DFT results

Ga1 Sb1 (space group F-43m), (111)[11-2] shear at a constant hydrostatic pressure of 8 GPa, other stress components relaxed, stress and strain relative to the hydrostatic state
functional: r2SCAN
shortest Ga-Sb distance (among the unstrained crystal's neighbours, at the highest stress): 2.55 Å
longest Ga-Sb distance (among the unstrained crystal's neighbours, at the highest stress): 2.58 Å